First-principles data

Within r2SCAN meta-GGA, the (10-11) surface of hexagonal Gd2O3 (P-3m1) (ending in half a plane of O over Gd) is found to have an outer atoms move out from slab middle (O) of -0.56 Å.
Within r2SCAN meta-GGA, a (10-2)-oriented surface of SnSe2O6 (No. 14) (terminated by O over O and O) is found to have an outer atoms move out from slab middle (O) of 0.46 Å.
Within r2SCAN meta-GGA, the (110) surface of Bi2GeO5 (Cmc21) (ending in O over Bi and Ge) is found to have an outer atoms move out from slab middle (O) of -0.32 Å.
Within r2SCAN meta-GGA, a (010)-oriented surface of strontium ruthenium oxide (SrRu3O9) (No. 11) (terminated by half a layer of SrO3 over 3 O) is found to have an outer atoms move out from slab middle (Sr) of 0.04 Å.
A (001)-oriented surface of VPS4 (No. 12) (terminated by 2 S over S) was studied in r2SCAN+rVV10, where its outer atoms move out from slab middle (S) equals 0.03 Å.
A (01-1)-oriented surface of C18H36La2O18S6 (No. 2) (terminated by H (out of CH2) over H (out of H2S), half a layer of H, HS (out of H2S), O, CH (out of CH2) and CO) was studied in r2SCAN+rVV10, where its outer atoms move out from slab middle (H) equals 0.06 Å.
Within r2SCAN meta-GGA, a (20-1)-oriented surface of chromium vanadium telluride (Cr2VTe4) (No. 12) (terminated by Te over Cr, Te and V) is found to have an outer atoms move out from slab middle (Te) of 0.04 Å.
The (101) surface of Sr2Fe2OSe2F2 (I4/mmm) (ending in half a plane of Fe over Se) was studied in r2SCAN meta-GGA, where its outer atoms move out from slab middle (Fe) equals -0.63 Å.